Computed values

## ordered Zr0.8Ti0.2Mg (space group P4/mmm), +2% biaxial (001) strain at constant perpendicular cell length
HSE06 results
density of states within about 0.2 eV of the Fermi level: 0.399 states/eV per atom

## HfTa2Mn3 (space group P4/mmm)
PBEsol results
lattice constant a: 3.054 Å
lattice constant c: 9.212 Å
density: 13.63 g/cm³
mean distance to the nearest neighbour: 2.628 Å

## Cr4CoRh (space group F-43m)
r2SCAN results
Poisson's ratio (Hill average): 0.299
longitudinal speed of sound in a polycrystal: 6.908 km/s
transverse speed of sound in a polycrystal: 3.697 km/s
elastic Debye temperature: 541.7 K

## Al3B3N3SbP2 (space group P31m)
SCAN results
onset of strong absorption (10 per μm): 2.850 eV
reflectance at 589 nm: 25.96 %
refractive index at 589 nm: 3.075
extinction coefficient at 589 nm: 0.075
refractive index at 193 nm: 2.537
extinction coefficient at 193 nm: 1.496

## C3H12AlN (space group R3m), (11-20) plane strained biaxially by +2.4%
rVV10 results
mean electron mass: 1.61 m_e

## C8H6O2 (space group P21/c)
evGW@r²SCAN results
calculated smallest direct gap: 5.754 eV

## Rh2CoSi (space group I4/mmm)
PBEsol results
orbital moment of the most magnetic element: 0.104 μB
shear modulus (Hill average): 90.09 GPa
Young's modulus (Hill average): 241.6 GPa
elastic constant C11: 314.9 GPa
elastic constant C12: 211.3 GPa
elastic constant C13: 222.8 GPa

## Ta2MnIn (space group P4/mmm), fixed Hf2MnIn cell
r2SCAN results
density of states within about 0.2 eV of the Fermi level: 1.049 states/eV per atom
mean Fermi velocity: 2.661 10⁵ m/s
elastic constant C11: 124.9 GPa
elastic constant C12: 35.88 GPa
elastic constant C13: 134.1 GPa
elastic constant C33: 80.87 GPa

## PbCdTe2 (space group R3m)
MS2 results
mean electron mass: 0.44 m_e

## Co2BiSbO6 (space group R-3)
PBEsol results
net moment: 0.60 μB/atom

## ordered Hg0.5Mg0.25Zn0.25Se (space group Aem2)
HSE06 results
volume: 27.0 Å³/atom

## KSrP (space group P4/nmm)
PBEsol results
elastic constant C44: 0.20 GPa
median energy of the optical transitions: 3.449 eV